Computed values

* MgZn7Se8 (space group F-43m), interstitial Fe, an ordered alloy: DD-RSH-CAM (remark: a lower state may be missing; this method missed its lab check on levels) zero phonon line (hole capture at charge +1) 2.41 eV, relaxation energy (hole capture at charge +1) 0.71 eV, mean phonon energy (hole capture at charge +1) 22 meV, lower bound on the Huang Rhys factor (hole capture at charge +1) 31.5, classical barrier to nonradiative capture (hole capture at charge +1) 1.03 eV, emission peak if radiative (hole capture at charge +1) 1.71 eV
* zircon (ZrSiO$_{4}$), Ce$_{Si}$ defect: DD-RSH-CAM (remark: a charge may not be stable; not checked against measurements) zero phonon line (hole capture at charge -1) 5.52 eV, relaxation energy (hole capture at charge -1) 1.39 eV, mean phonon energy (hole capture at charge -1) 83 meV, lower bound on the Huang Rhys factor (hole capture at charge -1) 16.7, classical barrier to nonradiative capture (hole capture at charge -1) 3.09 eV, emission peak if radiative (hole capture at charge -1) 4.14 eV
* tetragonal germanium dioxide, Ru$_{Ge}$ defect: DFT-HSE06 zero phonon line (electron capture at charge +1) 2.87 eV, relaxation energy (electron capture at charge +1) 0.72 eV, mean phonon energy (electron capture at charge +1) 85 meV, lower bound on the Huang Rhys factor (electron capture at charge +1) 8.5, classical barrier to nonradiative capture (electron capture at charge +1) 1.60 eV, emission peak if radiative (electron capture at charge +1) 2.15 eV
* BiSbTe$_{3}$ (space group P2/m, no. 10), Cr$_{i}$ defect, chemically ordered alloy: DFT-HSE06 (remark: an unsure finite-size correction; a lower state may be missing; a charge may not be stable; this method missed its lab check on levels) zero phonon line (electron capture at charge +2) 0.33 eV, relaxation energy (electron capture at charge +2) 0.14 eV, mean phonon energy (electron capture at charge +2) 11 meV, lower bound on the Huang Rhys factor (electron capture at charge +2) 12.6, classical barrier to nonradiative capture (electron capture at charge +2) 0.06 eV